Computed values

Task: estimate the r²SCAN result for NiPd3Pt4Bi8 in P-3m1.
Answer: volume 22.5 A^3/atom

Task: estimate the GGA-PBEsol result for TlHClBr in Cm.
Answer: volume 34.6 A^3/atom

Task: estimate the BLYP result for CsKLi2Cd2O4 in Cm.
Answer: volume 18.0 A^3/atom

Q: What does r2SCAN+rVV10 give for NiSeS in R-3m?
A: The volume is 17.1 A^3/atom.

Task: estimate the GGA-PBEsol result for ThPt2 in I4/mmm.
Answer: volume 20.5 A^3/atom

Q: What does GGA-PBEsol give for BaCaTe2 in R-3m?
A: The volume is 36.3 A^3/atom.

Task: estimate the r²SCAN result for Mg2Zn3S5 in I-4m2.
Answer: volume 20.8 A^3/atom

Q: What does r²SCAN give for InGa4AsSb4 in Imm2?
A: The volume is 28.7 A^3/atom.

Task: estimate the SevenNet-0 (machine-learned potential) result for FeRh2Al3 in P4/mmm.
Answer: volume 13.0 A^3/atom

Q: What does r²SCAN give for Ag2ZnAsSe3S in P1?
A: The volume is 24.7 A^3/atom.

Task: estimate the HSE result for La6PdIn2 in P-62m.
Answer: volume 32.3 A^3/atom

Task: estimate the rev-vdW-DF2 result for TaNb2WO8 in Imm2.
Answer: volume 12.1 A^3/atom